Calculated properties

Crystal; Symmetry; System; Functional; Remark; Result; experiment
InAl₄P₄As; Imm2; neutral vacancy on the P sublattice (site 2 of 4), 30-atom host supercell; DFT-r2SCAN; -; "total spin moment m_s of the cell 1 Bohr magnetons; largest on-site spin moment 0.063 Bohr magnetons"; -
NiPtSi₂; Pmn2₁; -; LDA (VWN); -; average DOS within approximately ±0.4 eV of the Fermi level 0.292 states/eV per atom; -
URh₂Ge₂; Cmme; Sn dopant on a Ge site (5-fold site), 1 of 12 replaced; SOGGA11; "not the ground state; doubtful: it includes the strain energy of another functional's geometry"; ΔE_sub 0.79 eV; -
HfZr₂S₃Se₃; Cm; -; BEEF-vdW; doubtful: it includes the strain energy of another functional's geometry; mixing energy relative to HfSSe and ZrSSe in the Cm structure -0.439 meV atom⁻¹; -
ThRuSi₃; I4mm; neutral H interstitial defect, 25-atom host supercell, chemical potentials taken from the elemental phases; DFT-PBEsol; -; defect formation energy 0.38 eV; -
Zr₅Si₃; Fmmm; Hf dopant on a Zr site (14-fold site), 1 of 20 replaced; PET-MAD-S 1.6 (machine-learned potential); -; ΔE_sub 0.09 eV; -
Ga14PbAl10N25; P1; -; r2SCAN+rVV10; -; largest on-site spin moment 0.191 Bohr magnetons; -
NbO₂I; Pnma; free-standing 2D crystal, 2-layer-thick film; TASK; -; EA 4.60 eV; -
TaAl; I41/amd; (100) surface, 9.8 Å film; r2SCAN+SOC; -; calculated VBM–CBM gap 0.00 eV; bulk TaAl (phase not stated): band gap = 0 eV (metallic, no gap)
SrAgCu₂; R3m; -; MS0; doubtful: it includes the strain energy of another functional's geometry; heat of formation -0.08 eV/atom; -
Ge₆SnSe₈; -; neutral antisite Sn on the Se sublattice (next to 2 Ge and 1 Sn) in a sheet, 30-atom host supercell; DFT-PBEsol; -; "height difference Δz between the highest and lowest atoms 3.550 Å; mean outward relaxation of the nearest neighbours around the defect 0.192 Å; largest displacement magnitude among host-lattice atoms 0.731 Å"; -
Hf2SSe3; Pmn21; sheet, 3 layers; rVV10; -; conduction-band effective mass 0.35 m_0; -
Ge₄SeTe₂S; Cm; -; HLE16; -; conduction-band effective mass 0.20 m_0; -
ThPtIn; P6̄2m; (101̄0) surface, 19.5 Å thin film; DFT-r2SCAN; -; "average nearest-neighbor distance 2.896 Å; z_max − z_min of the slab's atomic positions 18.16 Å; minimum distance between any two atoms 2.758 Å"; -
Ca₈Mg₂Rh; C2/m; (001) surface, 20.1 Å thin film; PET-MAD-S 1.6 (machine-learned potential); -; surface energy 0.53 J/m2; -
Ca4Al6O13; I-43m; Ag substituting for Ca, 1 in 8; DFT-HSE06; doubtful: it includes the strain energy of another functional's geometry; ΔE_sub 7.72 eV; -
dinickel silicide (Ni₂Si); -; (100) slab, approximately 8 Å thick; HISS; -; work function φ 4.90 eV; -
Pt₂Al₃; P3̄m1; -; DFT-r2SCAN; -; calculated VBM–CBM gap 0.00 eV; -
BaCu2Si; Pmmn; (100) surface, 6.2 Å film; r2SCAN+SOC; -; work function φ 3.10 eV; -
MnCo₅Ga₆; Immm; (001) surface, 12.0 Å thin film; r2SCAN+rVV10; -; work function φ 4.68 eV; -
ZrAgAl; P31m; neutral Ag vacancy (next to 6 Al and 3 Zr), 27-atom cell; DFT-r2SCAN; -; "mean outward relaxation of the nearest neighbours around the defect -0.131 Å; largest displacement magnitude among host-lattice atoms 0.291 Å"; -
Pb₂Sn₂SSe₃; P4mm; As dopant on a Se site (site 2 of 3), 1 of 12 replaced; rMGGAC; -; calculated HOMO-LUMO energy gap ΔE_HL 0.000 eV; -
Nb₁₀Si₆C; P3̄1m; -; HSE12; -; average DOS within approximately ±0.4 eV of the Fermi level 0.359 states/eV per atom; -
Sn₂TeSe₆; C2/m; free-standing 2D crystal, 1 ML; vdW-DF-C09; -; ionization potential 5.80 eV; -